Simulation summary

| crystal | symmetry | system | functional | remark | bond distance r_Ru–Si (bond with the largest elongation, ε_tensile = 27%) [Å] |
|---|---|---|---|---|---|
| RuSi (ruthenium monosilicide) | Pm-3m | one-dimensional strain normal to (110), laterally clamped | DFT-r2SCAN | past the first instability in r2SCAN | 2.994 |